DFT results

compound & symmetry & case & functional & remark & result \\
\hline
wurtzite BP & - & -1% biaxial strain in the (0001) plane & DFT (PBEsol) & - & energy difference ΔE with respect to the unstrained lattice 3.523 meV per atom; average in-plane stress (tensile positive) -4.923 GPa \\
PdPt$_5$Cu$_2$ & I4/mmm, tetragonal & - & DFT (r2SCAN) & - & V/N 14.4 A^3/atom \\
Zr$_2$TiZn & P4$_2$/mmc, tetragonal & - & DFT (PBEsol) & - & enthalpy of formation -0.10 eV per atom \\
hexagonal InFeO3 & P63/mmc & at 12 GPa & HSE12s & not the ground state & lowest zone-center optical phonon frequency (negative if imaginary) 85.40 cm-1 \\
Ba$_3$ZrAl$_2$O$_9$ & P$\bar{3}$m1, trigonal & - & MACE-MPA-0 (machine-learned potential) & - & polycrystalline shear modulus in the Voigt-Reuss-Hill approximation 64.53 GPa; Young's modulus (Voigt–Reuss–Hill average) 166.5 GPa; elastic stiffness constant C$_{11}$ 223.3 GPa; elastic stiffness constant C$_{12}$ 90.12 GPa; elastic stiffness constant C$_{13}$ 83.59 GPa; elastic stiffness constant C$_{33}$ 227.8 GPa \\
β1-Cu3Al & Fm-3m & - & DFT (r2SCAN) & - & elastic stiffness constant C$_{44}$ 118.1 GPa; Poisson's ratio (Hill) 0.367 \\
Ga$_4$AlP$_3$As$_2$ & R3m, rhombohedral & -1.5% biaxial strain in the (10-10) plane & hybrid DFT (HSE06) & - & calculated VBM–CBM gap 1.88 eV \\
Cd5Hg2S6Se & Imm2 & +1% uniaxial strain along [100] & DFT (PBEsol) & - & energy difference ΔE with respect to the unstrained lattice 0.376 meV per atom; uniaxial stress (+ tensile, − compressive) 0.477 GPa \\
ZrGeO4 & Cmmm & - & hybrid DFT (HSE06) & - & cell length a 6.505 Å; cell parameter along the b axis 6.664 Å; unit cell dimension c 3.059 Å; crystallographic density D$_x$ 5.706 g/cc; average nearest-neighbor distance 1.933 Å; minimum distance from O to its nearest neighbors 1.877 Å \\
In$_2$Ga$_2$Al$_3$Sb$_7$ & R3m, rhombohedral & - & PET-OMat-S (machine-learned potential) & - & polycrystalline shear modulus in the Voigt-Reuss-Hill approximation 23.15 GPa; Young's modulus (Voigt–Reuss–Hill average) 58.77 GPa; elastic stiffness constant C$_{11}$ 76.48 GPa; elastic stiffness constant C$_{12}$ 27.00 GPa; elastic stiffness constant C$_{13}$ 22.28 GPa; elastic stiffness constant C$_{33}$ 86.41 GPa \\
NaMg2AlS4 & I-42m & - & hybrid DFT (HSE06) & - & calculated minimum vertical band gap 4.556 eV \\
TiNbGe & Ima2, orthorhombic & - & MACE-MPA-0 (machine-learned potential) & - & V/N 16.5 A^3/atom \\